Calculated properties

Compound & Space group & Case & Theory & Result \\
\hline
MoWRu$_6$Ge$_8$ & R3, rhombohedral & - & DFT (LDA) & DOS near E$_F$ (about ±0.4 eV) 0.616 states/eV per atom \\
ZrNbMo$_2$Cr$_4$C$_4$ & I4mm, tetragonal & at 5 GPa & DFT-r2SCAN & DOS near E$_F$ (about ±0.4 eV) 0.590 states/eV per atom \\
AgTe$_2$O$_5$ & C2/c, monoclinic & - & PBEsol+D3(BJ) & DOS near E$_F$ (about ±0.4 eV) 0.244 states/eV per atom \\
LuCu$_2$O$_4$ & I4$_1$/a, tetragonal & - & vdW-DF-cx & DOS near E$_F$ (about ±0.4 eV) 0.487 states/eV per atom; maximum spin magnetic moment on a single atom 0.000 μB \\